First-principles data

HSE06 predicts that a neutral vacant Si site (site 4 of 4) in SnSi₄ (space group Imma) (in the silicon-rich limit, using a cell of 50 atoms) (remark: doubtful: it includes the strain energy of another functional's geometry) has an E_form of 2.54 eV.
MACE-MPA-0 (machine-learned potential) gives a neutral V vacancy (next to 4 Ta and 4 V) in TaV2Ru (space group F-43m) (32-atom cell, from the pure elements) an E_form of 1.79 eV.
PET-OMAD-S (machine-learned potential) predicts that neutral Pt on the Mg site in MgPt₅Sn (space group P4/mmm) (relative to the pure elements, supercell of 28 atoms) has an E_form of 2.45 eV.
r2SCAN gives neutral W on the Ta site in Ta₂W₃C₅ (space group P6̄m2) (relative to the pure elements, supercell of 40 atoms) an E_form of 0.07 eV.
SOGGA predicts that the neutral Ga self-interstitial in Sc₂Pd₂Ga (space group Immm) (relative to the pure elements, supercell of 30 atoms) (remark: doubtful: it includes the strain energy of another functional's geometry) has an E_form of -0.48 eV.
r2SCAN predicts that a neutral Zn vacancy (site 1 of 2) in CaPt2Zn (space group C2/m) (36-atom cell, from the pure elements) has an E_form of 2.00 eV.
HSE06 gives a neutral Pd vacancy (4-fold site) in Y2IrPd3Ga4 (space group P-4m2) (30-atom cell, from the pure elements) (remark: doubtful: it includes the strain energy of another functional's geometry) an E_form of 1.62 eV.
r2SCAN gives a neutral vacant C site in Si₅C (space group P2/m) (in the silicon-rich limit, using a cell of 48 atoms) an E_form of 2.75 eV.